Q: What does PBEsol ΔSCF on r2SCAN+rVV10 geometries give for an O atom (in C2H6GaO3; bonded to 2 O; accepting an H bond from O) of the adsorbed product of the step O-GaMe2* + O3 → O-GaMe(OOOMe)* (earlier: GaMe3 binds at O-H and loses Me as CH4) on hydroxylated β-Ga2O3(010) at a terminal OH coverage of 5.8 nm⁻² and a bridging OH coverage of 5.8 nm⁻² (adsorbate coverage of 0.73 per nm²) (remark: not checked against measurements; the product may have lower forms; less sure, as electrons probably drifted into a level that the hole pulls down)?
A: The core-level O 1s binding-energy shift (relative to O bonded to 2 O in gaseous O3) is -7.51 eV.

Q: What does r2SCAN ΔSCF give for the Ga_Mg–Li_Mg complex in MgO (magnesium monoxide) (charge 0, atom: O with 1 Ga at 1.99 Å, 4 Mg at 2.06 to 2.17 Å and 1 Li at 2.19 Å, 2.0 Å from the defect) (remark: such values missed their lab check)?
A: The core-level O 1s binding-energy shift (relative to the perfect crystal) is 0.08 eV, the initial-state part of the O 1s shift (relative to the perfect crystal) is 0.30 eV and the final-state (screening) part of the O 1s shift (relative to the perfect crystal) is -0.22 eV.

Task: estimate the LAK ΔSCF on r2SCAN geometries result for an O atom (of a hydroxyl; neighbours Ga at 1.87 Å (which has 4 O), Zn at 2.10 Å (4 O), Zn at 2.25 Å (4 O); H at 0.986 Å; 0.99 Å from the defect) at interstitial H (charge -1; as a hydroxyl; nearest metals Ga at 2.4 Å, Ga at 2.6 Å, Ga at 2.6 Å, Zn at 2.7 Å and Zn at 2.8 Å) in amorphous In-Ga-Zn oxide (In:Ga:Zn = 1:1:4) (remark: a learned potential made the glass; it may ionize in a larger cell; metals trap two of the electrons, and in HSE06 such forms are almost never as stable as charge +1; includes a lasting rearrangement of the glass; without the cell's charged background, about 0.2 eV higher per unit of positive charge).
Answer: core-level O 1s binding-energy shift (relative to its element's mean in the defect-free film) 2.14 eV

Q: What does r2SCAN ΔSCF on r2SCAN+rVV10 geometries give for an O atom (in CO; bonded to C; O-C 1.14 Å) of the adsorbed product of the step Co(C5H5)(CO)* → Co(C5H5)* + CO* (earlier: CoCp(CO)2 dissociates at its bond to CO) on clean Al(111) (adsorbate coverage of 0.91 per nm²) (remark: not checked against measurements; the product may have lower forms)?
A: The core-level O 1s binding-energy shift (relative to O bonded to C in gaseous CoCp(CO)2, after adding the adsorbate-free surface's work function) is -2.26 eV, the initial-state part of the O 1s shift (relative to O bonded to C in gaseous CoCp(CO)2, after adding the adsorbate-free surface's work function) is 1.00 eV and the final-state (screening) part of the O 1s shift (relative to O bonded to C in gaseous CoCp(CO)2, after adding the adsorbate-free surface's work function) is -3.26 eV.

Task: estimate the LAK ΔSCF on r2SCAN geometries result for an O atom (neighbours Zn at 1.90 Å (which has 4 O), Zn at 1.94 Å (4 O), Zn at 1.95 Å (4 O), Zn at 1.99 Å (4 O)) in amorphous gallium zinc oxide with an atomic Ga:Zn ratio of 1:5 (non-defective cell, melt-quench realization 7) (remark: not checked against measurements; a learned potential made the glass).
Answer: core-level O 1s binding-energy shift (relative to its element's mean in the defect-free film) -0.45 eV

Task: estimate the HSE06 ΔSCF on r2SCAN geometries result for an O atom (neighbours Zn at 1.94 Å (which has 4 O), Zn at 1.99 Å (4 O), Zn at 2.10 Å (5 O), In at 2.15 Å (6 O); 3.1 Å from the defect) at an O vacancy (charge +2; the missing O was bonded to 4 Zn; nearest metals Zn at 2.2 Å, Zn at 2.2 Å, Zn at 2.3 Å, Zn at 2.6 Å and In at 2.9 Å) in amorphous indium zinc oxide with an atomic In:Zn ratio of 1:5 (remark: not checked against measurements; a learned potential made the glass; without the cell's charged background, about 0.2 eV higher per unit of positive charge).
Answer: core-level O 1s binding-energy shift (relative to its element's mean in the defect-free film) -0.17 eV

Q: What does HSE06 ΔSCF on r2SCAN+rVV10 geometries give for an O atom (bonded to C, and to Hf of the surface) of intact adsorbed COS on OH-terminated m-HfO2(-111) (terminal OH: 2.3 nm⁻², bridging OH: 2.3 nm⁻²) (adsorbate coverage of 0.76 per nm²) (remark: not checked against measurements; at best metastable, as a reacted form is lower)?
A: The core-level O 1s binding-energy shift (relative to O bonded to C in gaseous COS) is -3.40 eV.

Q: What does HSE06 ΔSCF on r2SCAN geometries give for an O atom (neighbours Ga at 1.80 Å (which has 4 O), Ga at 1.92 Å (5 O), In at 2.10 Å (5 O); 2.4 Å from the defect) at an O vacancy holding one H (charge -1; as H on metal; the missing O was bonded to 1 In and 2 Ga; nearest metals Ga at 1.6 Å, In at 1.7 Å, Ga at 2.2 Å, Ga at 3.3 Å and In at 3.4 Å) in amorphous indium gallium oxide with an atomic In:Ga ratio of 1:5 (remark: not checked against measurements; a learned potential made the glass; metals trap two of the electrons, and in HSE06 such forms are almost never as stable as charge +1; includes a lasting rearrangement of the glass; without the cell's charged background, about 0.2 eV higher per unit of positive charge)?
A: The core-level O 1s binding-energy shift (relative to its element's mean in the defect-free film) is -0.55 eV.

Task: estimate the r2SCAN ΔSCF on HSE06 geometries result for an O atom (bonded to 3 Al at 1.77 to 1.84 Å; 3.4 Å from the defect's centre; 4.7 Å into the amorphous Al2O3 from the other interface) at an O vacancy (charge +2; 5.1 Å into the amorphous Al2O3 from the interface) in a stack of amorphous HfO2 on amorphous Al2O3 (remark: atoms' shifts narrowly missed their lab check; one small model of the interface; includes a wider rearrangement of the stack).
Answer: core-level O 1s binding-energy shift (relative to the mean line inside the amorphous Al2O3 without the defect) 1.28 eV

Q: What does r2SCAN ΔSCF on HSE06 geometries give for an O atom (bonded to 3 Hf at 2.01 to 2.07 Å; 2.1 Å from the defect's centre; 3.0 Å into the amorphous HfO2 from the interface) at interstitial H (charge -1; 2.9 Å into the amorphous HfO2 from the interface) in a stack of amorphous SiO2 with an amorphous HfO2 overlayer (remark: atoms' shifts narrowly missed their lab check; one small model of the interface; includes a wider rearrangement of the stack)?
A: The core-level O 1s binding-energy shift (relative to the mean line inside the amorphous HfO2 without the defect) is -0.55 eV.

Task: estimate the r2SCAN ΔSCF on r2SCAN+rVV10 geometries result for an O atom (in a molecule with no bond to the surface; bonded to C and Si; one of 2 alike) of intact adsorbed (3-aminopropyl)triethoxysilane on a-SiO2 (4.1 OH/nm²) (adsorbate coverage of 0.69 per nm²) (remark: not checked against measurements; one small patch, and a learned potential made the glass; the surface is metastable, as it has a lower form).
Answer: core-level O 1s binding-energy shift (relative to O bonded to C and Si in gaseous APTES) 0.42 eV

Q: What does PBEsol ΔSCF on HSE06 geometries give for an O atom (bonded to 3 Al at 1.77 to 1.85 Å; 2.7 Å from the defect's centre; 2.4 Å into the amorphous Al2O3 from the interface) at an O vacancy (charge -1; spin moment 1 μB; at the interface) in a stack of orthorhombic-phase (100) Hf0.5Zr0.5O2 on top of a-Al2O3 (remark: atoms' shifts narrowly missed their lab check; one small model of the interface; the alloy is an ordered stand-in; the mean of any spin-split line)?
A: The core-level O 1s binding-energy shift (relative to the same atom without the defect) is -0.36 eV.

Task: estimate the r2SCAN ΔSCF result for an O atom (neighbours Ga at 1.85 Å (which has 4 O), Ga at 1.92 Å (5 O), Ga at 1.95 Å (4 O); 3.72 Å from the defect) at interstitial H (charge -1; as H on metal; nearest metals In at 1.9 Å, Ga at 1.9 Å, Zn at 2.6 Å, Ga at 2.8 Å and Zn at 3.1 Å) in a-InGaZnO (In:Ga:Zn = 1:4:1) (remark: not checked against measurements; a learned potential made the glass; usually not the lowest form at this charge; includes a lasting rearrangement of the glass; without the cell's charged background, about 0.2 eV higher per unit of positive charge).
Answer: core-level O 1s binding-energy shift (relative to its element's mean in the defect-free film) -0.14 eV

Q: What does PBEsol ΔSCF on HSE06 geometries give for an O atom (bonded to 2 Si at 1.62 to 1.63 Å with an angle of 151°; 2.3 Å from the defect's centre; 0.3 Å into the amorphous Si4O5N2 from the interface) at interstitial H (charge +1; 1.3 Å into the Si from the interface) in a stack of Si4O5N2/Si(001) stack (remark: atoms' shifts narrowly missed their lab check; one small model of the interface)?
A: The core-level O 1s binding-energy shift (relative to the mean line inside the amorphous Si4O5N2 without the defect) is -0.21 eV, the initial-state part of the O 1s shift (relative to the mean line inside the amorphous Si4O5N2 without the defect) is 0.65 eV and the final-state (screening) part of the O 1s shift (relative to the mean line inside the amorphous Si4O5N2 without the defect) is -0.86 eV.

Task: estimate the r2SCAN ΔSCF result for an O atom (bonded to 2 Zr at 1.96 to 2.11 Å with an angle of 120°; 1.4 Å from the defect's centre; 4.3 Å into the amorphous ZrO2 from the electrode's outer plane) at an O vacancy (4.1 Å into the amorphous ZrO2 from the electrode's outer plane) in a stack of a-ZrO2 between two TiN(001) contacts (5.2 extra O/nm²) (remark: atoms' shifts narrowly missed their lab check; one small model of the interface; includes a wider rearrangement of the stack; atoms move off their sites; a lower structure may be missing).
Answer: core-level O 1s binding-energy shift (relative to the same atom without the defect) 0.42 eV

Task: estimate the r2SCAN ΔSCF result for the Sr_La–Zr_La complex in A-lanthanum(III) oxide (charge 0, atom: O with 1 Zr at 2.07 Å, 2 La at 2.38 Å and 1 Sr at 2.45 Å, 2.1 Å from the defect) (remark: such values missed their lab check).
Answer: core-level O 1s binding-energy shift (relative to the same site in the perfect crystal) 0.31 eV, core-level O 1s binding-energy shift (relative to the mean over O's sites in the perfect crystal) 0.44 eV, initial-state part of the O 1s shift (relative to the same site in the perfect crystal) 0.18 eV and final-state (screening) part of the O 1s shift (relative to the same site in the perfect crystal) 0.13 eV

Task: estimate the HSE06 ΔSCF on r2SCAN+rVV10 geometries result for an O atom (bonded to C, and to In of the surface) of intact adsorbed acetic acid on clean bixbyite In2O3(111) surface (adsorbate coverage of 0.56 per nm²) (remark: not checked against measurements; at best metastable, as a reacted form is lower).
Answer: core-level O 1s binding-energy shift (relative to O bonded to C in gaseous AcOH) -3.08 eV

Task: estimate the PBEsol ΔSCF on HSE06 geometries result for an O atom (bonded to 1 Al at 1.76 Å and 2 Zn at 1.91 to 1.95 Å; bonded to the added Al; 5.5 Å into the amorphous InGaZnO4 from the other interface) at Al on Ga's site with added H (charge +1; 6.3 Å into the amorphous InGaZnO4 from the interface) in a stack of a-SiO2/a-InGaZnO4 stack (model 2) (remark: atoms' shifts narrowly missed their lab check; one small model of the interface; includes a wider rearrangement of the stack).
Answer: core-level O 1s binding-energy shift (relative to the same atom without the defect) 0.03 eV, initial-state part of the O 1s shift (relative to the same atom without the defect) -0.30 eV and final-state (screening) part of the O 1s shift (relative to the same atom without the defect) 0.33 eV

Q: What does r2SCAN ΔSCF give for an O atom (neighbours Zn at 1.95 Å (which has 4 O), Zn at 1.98 Å (4 O), In at 2.04 Å (5 O), Zn at 2.06 Å (4 O); 3.08 Å from the defect) at an O vacancy with one H 3.9 Å away (charge -1; as H on metal; the missing O was bonded to 1 In and 3 Zn; the metals nearest to the vacant site are In at 1.7 Å, Zn at 1.8 Å, In at 2.4 Å, In at 2.5 Å and Zn at 3.2 Å) in amorphous indium zinc oxide with an atomic In:Zn ratio of 1:2 (remark: not checked against measurements; a learned potential made the glass; it may ionize in a larger cell; metals trap two of the electrons, and in HSE06 such forms are almost never as stable as charge +1; includes a lasting rearrangement of the glass; without the cell's charged background, about 0.2 eV higher per unit of positive charge)?
A: The core-level O 1s binding-energy shift (relative to its element's mean in the defect-free film) is -0.12 eV.

Task: estimate the r2SCAN ΔSCF on HSE06 geometries result for an O atom (bonded to 1 Si at 1.63 Å and 2 Ga at 1.93 to 2.06 Å; 1.8 Å from the defect's centre; 0.6 Å into the amorphous SiO2 from the interface at the metal face (0001) of Al0.25Ga0.75N) at a Ga dangling bond (backed by three N) with added F (charge 0; at the interface at the metal face (0001) of Al0.25Ga0.75N) in a stack of SiO2/Al0.25Ga0.75N system (polar Al0.25Ga0.75N orientations) (remark: atoms' shifts narrowly missed their lab check; one small model of the interface; the passivant doesn't stay bonded at the defect; the defect has rebonded away from its first site).
Answer: core-level O 1s binding-energy shift (relative to the mean line inside the amorphous SiO2 without the defect) -0.79 eV

Task: estimate the PBEsol ΔSCF on r2SCAN+rVV10 geometries result for an O atom (in HO3; bonded to 2 O) of reacted O3 (turned into HO3 (with H from the slab, on Ge)) on H–Ge(100)(2×1) with one Ge–H bond per dimer atom (adsorbate coverage of 0.78 per nm²) (remark: not checked against measurements; other products may be lower; less sure, as electrons probably drifted into a level that the hole pulls down).
Answer: core-level O 1s binding-energy shift (relative to O bonded to 2 O in gaseous O3) -8.53 eV

Q: What does PBEsol ΔSCF on r2SCAN geometries give for the La_Zr–Ti_Hf complex in ordered Hf0.5Zr0.5O2 (Pc) (polar orthorhombic phase, Hf and Zr in alternate (001) planes, charge -1, atom: O with 1 Ti at 1.85 Å, 1 Zr at 2.11 Å and 1 La at 2.25 Å, 1.9 Å from the defect) (remark: such values missed their lab check)?
A: The core-level O 1s binding-energy shift (relative to the same site in the perfect crystal) is -0.30 eV and the core-level O 1s binding-energy shift (relative to the mean over O's sites in the perfect crystal) is -0.52 eV.

Q: What does r2SCAN ΔSCF on r2SCAN+rVV10 geometries give for an O atom (bonded to Mo, and to Si of the surface) of intact adsorbed MoOCl4 on (111)-oriented CoSi2 with a bare surface ending in the atomic planes Si, Co, Si (adsorbate coverage of 0.91 per nm²) (remark: not checked against measurements; partly dissociated, with a bond stretched by over 18%; at best metastable, as a reacted form is lower)?
A: The core-level O 1s binding-energy shift (relative to O bonded to Mo in gaseous MoOCl4, after adding the adsorbate-free surface's work function) is -3.98 eV, the initial-state part of the O 1s shift (relative to O bonded to Mo in gaseous MoOCl4, after adding the adsorbate-free surface's work function) is -1.80 eV and the final-state (screening) part of the O 1s shift (relative to O bonded to Mo in gaseous MoOCl4, after adding the adsorbate-free surface's work function) is -2.18 eV.

Q: What does HSE06 ΔSCF on r2SCAN+rVV10 geometries give for an O atom (bonded to H and C, and to Si of the surface; donating an H bond to N) of intact adsorbed EtOH on amorphous Si3N4 surface with F and NH densities of 4.3 and 4.3 nm⁻², respectively (adsorbate coverage of 0.86 per nm²) (remark: not checked against measurements; one small patch, and a learned potential made the glass; the surface is metastable, as it has a lower form)?
A: The core-level O 1s binding-energy shift (relative to O bonded to H and C in gaseous EtOH) is -0.04 eV.

Task: estimate the HSE06 ΔSCF result for an O atom (bonded to 3 Al at 1.79 to 1.94 Å; 4.3 Å from the defect's centre; 4.4 Å into the amorphous Al2O3 from the other interface) at an O vacancy (charge +2; 3.3 Å into the amorphous Al2O3 from the interface) in a stack of amorphous In3GaZn2O8 with an amorphous Al2O3 overlayer (remark: atoms' shifts narrowly missed their lab check; one small model of the interface; includes a wider rearrangement of the stack).
Answer: core-level O 1s binding-energy shift (relative to the same atom without the defect) 1.53 eV